compound, system, functional, zero-point energy [eV]
gaseous La(OH)(OEt)2⁺, "doublet, cation of: diethoxo(hydroxo)lanthanum", ωB97X-D3(BJ), 4.070
gaseous V(tBu)Cl3, name: (tert-butyl)trichlorovanadium, ωB97X-D3(BJ), 3.422